Task: estimate the PBEsol result for SrCF [C2/m].
Answer: electron effective mass 0.88 electron masses

Task: estimate the MS0 result for MgCdZn4Te6 [P3m1].
Answer: electron effective mass 0.11 electron masses

Q: What does HSE06+D3(BJ) give for Ag2Bi2O2SSe [P4mm]?
A: The electron effective mass is 0.24 electron masses.

Q: What does PBEsol give for MgAl2SiO6 [R-3]?
A: The electron effective mass is 0.39 electron masses.

Q: What does PBEsol give for Li3SiF7 [Cm]?
A: The electron effective mass is 0.71 electron masses.

Task: estimate the WC result for magnesium hexafluorogermanate [Fm-3m].
Answer: electron effective mass 0.65 electron masses

Task: estimate the PBEsol result for HfPdGe [F-43m].
Answer: electron effective mass 0.63 electron masses

Task: estimate the HLE16 result for Sb2SSeTe [P21/m].
Answer: electron effective mass 0.21 electron masses

Task: estimate the HISS result for HfVSi2O7 [C2].
Answer: electron effective mass 0.72 electron masses

Task: estimate the r²SCAN result for BaAgSi2P3 [P21/m].
Answer: electron effective mass 0.45 electron masses

Task: estimate the PBEsol result for ZnGaPO [Pca21].
Answer: electron effective mass 0.14 electron masses

Task: estimate the r²SCAN result for ordered Ta0.5Nb0.5PO5 [Amm2].
Answer: electron effective mass 2.18 electron masses

Task: estimate the r²SCAN result for MgSc2O4 [Imma].
Answer: electron effective mass 1.05 electron masses

Q: What does TASK give for NiHgF6 [R-3] (remark: doubtful)?
A: The electron effective mass is 4.56 electron masses.

Task: estimate the r²SCAN+rVV10 result for CdB2TiO6 [R-3].
Answer: electron effective mass 2.40 electron masses

Task: estimate the HSE06 result for MgLa2HfO6 [R-3] (remark: doubtful).
Answer: electron effective mass 1.51 electron masses

Q: What does HSE06 give for Cu2InAlSe4 [I-42m]?
A: The electron effective mass is 0.13 electron masses.

Q: What does r²SCAN give for Rb2YGaBr6 [R-3] (remark: doubtful)?
A: The electron effective mass is 0.85 electron masses.

Task: estimate the GAM result for SrY2Te4 [P2/m].
Answer: electron effective mass 0.44 electron masses

Task: estimate the PBEsol result for CaLa2O4 [Fd-3m].
Answer: electron effective mass 0.89 electron masses

Task: estimate the r²SCAN result for Hf2CN4 [P-3m1].
Answer: electron effective mass 0.90 electron masses

Task: estimate the GAM result for ordered Hf0.25Zr0.75O2 [P2/m] (remark: doubtful).
Answer: electron effective mass 0.88 electron masses

Q: What does r²SCAN give for ordered In0.5Ga0.5Sb [I-42d] (remark: doubtful: the gap is so narrow that the bands may be inverted)?
A: The electron effective mass is 0.01 electron masses.
In experiments on In0.5Ga0.5Sb (alloy, F-43m), the electron mass is 0.035 m_e (polycrystal, 5e+17 carriers per cm³, 300 K, n-type, infrared reflectivity).

Task: estimate the TASK result for AlSb2O4Br [P4/mmm].
Answer: electron effective mass 0.29 electron masses